Computed values

Within PBEsol, beta′-MoO3 [P21/c, No. 14] (+4.5% [010]/[001] shear strain) is found to have an E_strained − E_unstrained of 4.238 meV atom⁻¹ and a τ_shear of 2.176 GPa.
Within r2SCAN, orthorhombic InScSe3Zn [Cmcm, No. 63] (biaxially strained by +2% in the (010) plane, cell otherwise fixed) is found to have an E_strained − E_unstrained of 5.923 meV atom⁻¹ and a mean in-plane normal stress in the tension-positive convention of 1.829 GPa.
Within SG4, trigonal AsIn6P3Sb2 [P3m1, No. 156] (-1% strain applied along the [1-100] axis) is found to have an E_strained − E_unstrained of 0.446 meV atom⁻¹ and a uniaxial stress (+ tensile, − compressive) of -0.576 GPa.
rhombohedral GaSb [R-3m, No. 166] (uniaxial strain ∥ [0001]: +2%, transverse dimensions constant) was studied in PET-MAD-S 1.6 (machine-learned potential), where its E_strained − E_unstrained equals 3.472 meV atom⁻¹ and its uniaxial stress (+ tensile, − compressive) equals 1.890 GPa.
cubic ordered Hf0.5Ti0.5Ru [Fm-3m, No. 225] (+1.2% (001) biaxial strain) was studied in SevenNet-0 (machine-learned potential), where its E_strained − E_unstrained equals 2.665 meV atom⁻¹ and its mean in-plane normal stress in the tension-positive convention equals 2.241 GPa.
trigonal Ga2InP3 [P3m1, No. 156] (-1.6% (0001) biaxial strain) was studied in PET-MAD-S 1.6+D3(BJ) (machine-learned potential), where its E_strained − E_unstrained equals 5.895 meV atom⁻¹ and its mean in-plane normal stress in the tension-positive convention equals -2.789 GPa.
SnGeSe4 [C2/m] (+1.5% biaxial strain in the (100) plane) was studied in rVV10, where its E_strained − E_unstrained equals 2.902 meV atom⁻¹ and its mean in-plane normal stress in the tension-positive convention equals 1.139 GPa.
stannite Cu2CdSnS4 [I-42m] (+1.2% uniaxial strain along [100]) was studied in r2SCAN, where its E_strained − E_unstrained equals 0.404 meV atom⁻¹ and its uniaxial stress (+ tensile, − compressive) equals 0.518 GPa.